Computed values

Formula; Space group; Theory; Formation enthalpy [eV per atom]
indium gallium aluminum nitride In4GaAlN6; #8; PET-MAD-S 1.6 (machine-learned potential); -0.4
intermetallic CoCu2Al3; #123; PET-OMat-S (machine-learned potential); -0.3
tungsten rhenium sulfide WReS4; #187; rev-vdW-DF2; -0.7
Cd4S3Se; #156; PET-OMAD-S (machine-learned potential); -0.6